Computed values

Calculations on a C atom (in C5H7O2, which has no bond to the surface; bonded to O and 2 C; one of 2 alike) of reacted acetylacetone (enol) (split into C5H7O2 (with no bond to the surface) and H (on N)) on GaN(10-10), with one NH2 on each top Ga and one H on each top N (coverage 1.01 per nm²) with r2SCAN on r2SCAN+rVV10 geometries (remark: other products may be lower) yield a C Bader charge (ground state) of 0.78 e, a C Bader charge (core-hole state, incl. hole charge) of -0.37 e and a core-hole-induced increase in the adsorbate's Bader electron count (overestimates CT) of 0.12.

Calculations on a C atom (bonded to 2 F and C, and to Al of the surface; one of 2 alike) of intact adsorbed hexafluorobutadiene on bare Al(111) (coverage 0.91 per nm²) with r2SCAN on r2SCAN+rVV10 geometries (remark: at best metastable, as a reacted form is lower) yield a C Bader charge (ground state) of 0.65 e, a C Bader charge (core-hole state, incl. hole charge) of 0.04 e and a core-hole-induced increase in the adsorbate's Bader electron count (overestimates CT) of 0.51.